compound, symmetry, case, theory, volume [Å³ per atom]
C2SiW, "R3m, rhombohedral", uniaxially strained by +1.5% along [0001], PET-OMAD-S (machine-learned potential), 12